Simulation summary

We ran r²SCAN+rVV10 on the reaction HfCl4 → HfCl3* + Cl* at a full inhibitor layer of acetone (bound by acetone → C3H5O* + ½ H2; 4.7 per nm²) on bare W(110) (1.48 nm² cell) and found that its Bader charge of the reacting W atom at the transition state is 0.29 e, its Bader charge of the reacting Hf atom at the transition state is 2.43 e and its Bader charge of the reacting Cl atom at the transition state is -0.65 e.